Simulation summary

When monoclinic B₃W₃Zr₂ [C2/m, monoclinic] is calculated with r2SCAN, the ρ is 12.04 g/cm3, the formation energy with respect to competing phases is 101 meV atom⁻¹, the cohesion energy is 7.25 eV/atom and the N(E_F) is 0.26 per eV per atom.